Calculated properties

Formula	Symmetry	System	Method	Remark	P_min (q = +1, EF at VBM), lowest principal value of the elastic dipole tensor Pij (P > 0 for expansion) [eV]	Elastic dipole tensor, middle principal component, q = +1, EF at VBM, positive if the defect expands the lattice [eV]	Largest principal value of the elastic dipole tensor in charge state +1 with the Fermi level at the VBM (positive for lattice expansion) [eV]
m-HfO2	-	Ir-on-Hf substitution (IrHf), in its lowest form at each charge	DFT-HSE06	the spin is unsure; not checked against measurements	-9.3	-8.6	-4.2
3C-SiC	F-43m	interstitial Au, in the lowest form on its migration path	DFT-HSE06	not checked against measurements	24.4	25.0	25.4